First-principles data

Within r²SCAN+rVV10, the antipolar o-phase of Hf<sub>0.5</sub>Zr<sub>0.5</sub>O<sub>2</sub> with space group P 2_1/b 2_1/c 2_1/a (Pbca) (lattice-matched to the polar phase's (011) plane under +2% biaxial strain, own minimum-energy orientation, cation disorder from a single Hf<sub>16</sub>Zr<sub>16</sub>O<sub>64</sub> SQS) (remark: not checked against measurements) is found to have an energy referenced to the polar Pca21 film of -4.9 meV per formula unit.